{"compound": "Ir2PdGa3", "space_group": "P4/mmm", "method": "GGA-PBEsol", "average volume per atom [Å^3/atom]": 14}